Calculated properties

lone Pt adatom on Pt(111) precovered with 0.25 ML of Cl / r2SCAN+rVV10 (remark: this method missed its lab check on metal adatoms; the adatom is metastable, as it's lower once it enters or rearranges the surface; the slab's magnetism may be an artefact; the clean slab's structure differs between functionals; the added element's arrangement is assumed) / adsorption energy from the free atom (negative if bound): -5.900 eV